Simulation summary

Co3 Hf2 Zr1(110) surface (P4/mmm, tetragonal) (t_film = 6.6 Å) was studied in DFT-PBEsol, where its work function equals 4.0 eV.